First-principles data

crystal	space group	system	theory	remark	result
amorphous InGaZnO4 (cooled at 3 K/ps)	-	O atom (bonded to 3 In; 3.00 Å from the defect) at interstitial H (charge +1; as a hydroxyl; nearest metals Zn at 2.4 Å, Zn at 2.5 Å, In at 2.6 Å, Ga at 2.9 Å and In at 3.0 Å)	LAK on r2SCAN geometries	such values missed their lab check; a learned potential made the glass; includes a lasting rearrangement of the glass; the sign means little, as η is near 1	¹⁷O quadrupole coupling constant (C_Q) 3.05 MHz
gas-phase reaction Ta(NtBu)(OMe)3 → Ta(NtBu)(OMe)2 + OMe	-	-	a collision-limit estimate on CCSD(T)//PBE0-D3(BJ)	not checked against measurements	log10 of an upper bound on the high-pressure rate constant in s⁻¹ at 200 °C -31.9; log10 of an upper bound on the high-pressure rate constant in s⁻¹ at 300 °C -22.7; log10 of an upper bound on the high-pressure rate constant in s⁻¹ at 400 °C -16.2
amorphous indium-gallium oxide (1:5 In:Ga)	-	O atom (bonded to 3 In; 2.66 Å from the defect) at interstitial H (charge -1; as H on metal; nearest metals Ga at 1.5 Å, Ga at 2.8 Å, Ga at 3.1 Å, Ga at 3.3 Å and In at 3.4 Å)	LAK on r2SCAN geometries	such values missed their lab check; a learned potential made the glass; usually not the lowest form at this charge	¹⁷O quadrupole coupling constant (C_Q) 6.06 MHz
O2 adsorbed on the β-Si3N4(0001) surface bearing 6.0 F and 6.0 NH groups per nm²	-	coverage 0.67 per nm², intact	rev-vdW-DF2//r2SCAN+rVV10	not checked against measurements	adsorption energy, defined as E(adsorbate/surface) − E(surface) − E(free adsorbate) -0.12 eV
hydrogen-free a-SiOC containing 9 at.% carbon (Si42C10O64 cell)	-	one CO2 molecule, at one cell's bottleneck, centred 2.83 Å from the nearest atom of the undisturbed glass, closest contact C to O 2.84 Å	rev-vdW-DF2 on r2SCAN+rVV10 geometries	not checked against measurements; the glass is a bond-switching model; for the intact gas, which may also react with the glass; one of the path's saddles is unconfirmed, so the barrier may be too low	gas permeation barrier, taken as the maximum insertion energy along the easiest path through the glass with respect to the free gas -0.20 eV; bottleneck energy of the easiest diffusion path through the glass, relative to the most stable site 0.16 eV
gaseous Zr(CH2Ph)Cl3	-	name: (benzyl)trichlorozirconium	ωB97M-V//ωB97X-D3(BJ)	-	cation relaxation energy (E_rearranged − E_neutral geometry) -1.00 eV; anion energy change on relaxation from the neutral geometry (with rearrangement) -0.50 eV
aqueous cleavage of the Si-Br bond of Si(SiH3)3-Br (a cluster model of silicon after a halogen's etch) by water (helped by F⁻)	-	3 further explicit waters, etchant at 1 mol/L, an alternative to the lowest path found, direct path with no adduct	ωB97M-V/SMD//B3LYP-D4	this method missed its lab check; rough, as a constrained structure stands in for a saddle	effective activation Gibbs energy at 25 °C (maximum rise above the lowest preceding minimum, reactants included) 29.5 kJ/mol
the reaction RhCp(CO)2* → Rh(cyclo[CCHCHCHCH])(CO)2* + H* on Rh(211)	-	-	harmonic transition-state theory on optB88-vdW//rev-vdW-DF2	the same calculation in rev-vdW-DF2 missed its lab check on barriers; a bond is so stretched that an adsorbate may be little more than its pieces; the barrier may be too low, as DFT didn't follow the whole path; it probably has a faster way to split	log10(k1/s⁻¹), forward step, T = 200 °C 8.0; log10(k1/s⁻¹), forward step, T = 300 °C 8.9; log10(k1/s⁻¹), forward step, T = 400 °C 9.5
bixbyite In2O3	Ia-3, no. 206	vacancy–magnesium defect pair (V_In–Mg_In), charge -1, spin 1/2, on the In site with 6 O at a mean 2.18 Å and the In site with 6 O at a mean 2.19 Å, about C1 symmetry, nucleus: O with 1 O at 1.31 Å and 1 In at 2.47 Å, with the most spin	HSE06	-	smallest-magnitude principal value of the ¹⁷O hyperfine tensor 38.4 MHz; intermediate-magnitude principal value of the ¹⁷O hyperfine tensor 43.0 MHz; oxygen-17 hyperfine interaction tensor eigenvalue farthest from zero -230 MHz; core correction A1c to the ¹⁷O Fermi-contact hyperfine coupling 75.3 MHz
clean TiN(100)	-	O atom (bonded to C, and to Ti of the surface) of intact adsorbed CF3COOH, coverage 0.86 per nm²	r2SCAN ΔSCF on r2SCAN+rVV10 geometries	its lab check passed, but had no case like this; at best metastable, as a reacted form is lower	oxygen 1s electron binding energy below the Fermi level after calibration against a single experimental peak 531.70 eV
gaseous TeH(CF3)	-	name: hydrido(trifluoromethyl)tellurium	ωB97M-V//ωB97X-D3(BJ)	-	ΔE for cation relaxation from the neutral equilibrium structure -0.15 eV
bare W(110)	-	reaction MoCl5 → MoCl4* + Cl* at a full inhibitor layer of isopropanol (bound by iPrOH → C3H7O* + ½ H2; 4.0 per nm²), less one molecule per cell,, 1.48 nm² cell	rev-vdW-DF2//r2SCAN+rVV10	not checked against measurements; from a constrained structure, not a true saddle; the inhibitors move aside, over an unknown barrier	TS energy relative to separated reactants -5.20 eV; ETS(inhibited) − ETS(uninhibited), each at its best site 0.94 eV
(101) surface of α-cristobalite SiO2 with a single-silanol density of 4.9 nm⁻²	-	Al atom (in C4H9AlO; bonded to O and C, and to 2 O of the surface) of the adsorbed product of the step O-AlMe(OiPr)* + H → O-AlMe(OCMe2)* + H2 (earlier: AlMe2(OiPr) monomer binds at O-H and loses Me as CH4), coverage 0.61 per nm²	PBEsol ΔSCF on r2SCAN+rVV10 geometries	not checked against measurements; the product may have lower forms	Al 2p3/2 XPS chemical shift with respect to Al bound to O and 2 C in gas-phase dimethylaluminium isopropoxide 0.02 eV
a-HfO2 slab with 6.7 surface OH per nm²	-	reaction O-H* + HfCp2Me2 → O-Hf(C5H5)Me2* + CpH (HfCp2Me2 = bis(cyclopentadienyl)dimethylhafnium) at a full inhibitor layer of trimethoxy(propyl)silane (bound by Si(nPr)(OMe)3 + H* → SiC5H13O2* + CH4O; 2.5 per nm²), 1.19 nm² cell	optB88-vdW//r2SCAN+rVV10	not checked against measurements; from a constrained structure, not a true saddle; one patch of a glass that a learned potential made; other bonds change too	TS energy relative to separated reactants 3.06 eV; ETS − EIS, with the adsorbed state as initial state (IS) 3.95 eV; ETS(inhibited) − ETS(uninhibited), each at its best site 3.15 eV
α-Ge	-	H_i diffusion, path: the lowest for long-range travel, charge +1	r2SCAN	this method missed its lab check	migration volume (positive if pressure raises the barrier) -5.1 Å³; rate of change of the diffusion barrier with equibiaxial tensile strain in the (001) plane, lowest value over orientations 18 meV/%; highest slope of migration energy vs. tensile biaxial strain in the (001) plane among hop orientations 36 meV/%; lowest (signed) strain coefficient of the migration energy among orientations, under uniaxial tension along [110] 2 meV/%; maximum strain derivative of the migration barrier over orientations, uniaxial stress along [110] (tensile strain positive) 18 meV/%
gaseous Mo(CO)(PF3)⁺	-	sextet, cation of: carbonyl(trifluorophosphine)molybdenum	ωB97X-D3(BJ)	a ground state's spin is unsure	Hirshfeld charge q(Mo) 0.51 e; sum of Hirshfeld atomic charges over the CO ligand 0.20 e; Hirshfeld partial charge on PF₃ 0.29 e; Hirshfeld Nα − Nβ for the Mo atom 4.63; Hirshfeld Nα − Nβ for the carbonyl ligand 0.20; Hirshfeld spin population on the trifluorophosphine ligand 0.18
Se vacancy with added O near the interface of amorphous HfO2 on monolayer WSe2	-	1.6 Å into the monolayer WSe2 from interface 1	HISS	one site in one model; not checked against measurements	detachment energy of oxygen as a free atom, with the charge state staying at 0 7.01 eV; detachment energy of oxygen as a free atom, with the charge state staying at -2 5.67 eV; binding energy (positive if bound) relative to a free O atom (Fermi level at the VBM of monolayer WSe2) 7.01 eV; binding energy (positive if bound) relative to a free O atom (Fermi level at mid-gap of monolayer WSe2) 7.01 eV; binding energy (positive if bound) relative to a free O atom (Fermi level at the CBM of monolayer WSe2) 6.15 eV
P-adsorbed δ-Ni2Si(100) (Ni termination, axis order b < a < c)	-	1.05 nm² cell	rev-vdW-DF2	-	Φ(θ = 15.3 nm⁻²) 4.58 eV; Bader net charge per adsorbed species (mean) at 15.3/nm² -0.12 e
MgO(111) after surface hydroxylation, with 13.1 OH/nm² in bridging positions	-	C atom (in C2H5S, which has no bond to the surface; bonded to 2 H, C and S) of the adsorbed product of the step OH* + EtSH → SEt* + H2O, coverage 1.09 per nm²	r2SCAN on r2SCAN+rVV10 geometries	the product may have lower forms	C Bader charge (ground state) -0.03 e; net Bader charge of the core-ionized carbon atom, core-hole charge included -1.05 e; change in adsorbate Bader electron population from the ground state to the core-hole state (overestimates electron transfer) 0.15
dissociative ionization of gaseous Si2HCl5 by electron impact to give SiCl3 + SiHCl2⁺ + 2 e⁻	-	parent molecule: pentachlorodisilane	r2SCAN-D4//ωB97X-D3(BJ)	not checked against measurements	thermodynamic threshold energy at 0 K 10.91 eV
polycrystalline fcc Ir interconnect line with a 1 nm nonconducting liner	-	trench twice as deep as wide, 295 K, diffuse walls, grain length a third of the conductor's width	PBEsol + a Boltzmann-Landauer line model	not checked against measurements; some of the line model's inputs missed their lab checks	normalized line resistance R/L for a 12 nm trench width 1070 Ω/μm
isolated Mg⁰–Hg⁰ atom pair	-	lowest electronic state found, positive if the Hg end is positive	scalar-relativistic r2SCAN	-	μ at 0.6 Å separation -0.13 D; μ at 0.7 Å separation 0.79 D; μ at 0.8 Å separation 2.19 D; μ at 0.9 Å separation 0.04 D; μ at 1 Å separation 0.18 D; μ at 1.1 Å separation -1.00 D
ferroelectric o-phase (Pca21) Hf0.5Zr0.5O2 (001) layer between two grounded W (110) contacts	-	8 cation planes thick, ordered alloy, bcc W strained to fit the film, abrupt single-domain model, polarization counted from cubic fluorite, with 1/2 H added for each outermost cation at its top interface	r2SCAN+rVV10	not checked against measurements	difference in average electron barrier height of the two interfaces (polarization up minus down) -0.20 eV; energy of the up-polarized state relative to the down-polarized state -0.13 J m-2; top-electrode voltage that equalises the energies of the two polarisation states (to first order) 0.11 V
gas-phase reaction [Cu(triaz)]2 → 2 Cu(triaz)	-	triaz: 1,3-diisopropyltriazenido	r2SCAN-D4//PBE0-D3(BJ)	not checked against measurements; the functionals disagree widely	dissociation enthalpy at 298 K 464.4 kJ/mol